Computed values

Task: estimate the DFT-r2SCAN result for Ag2As4SiZn3 (space group P-1).
Answer: formation energy -0.1 eV/atom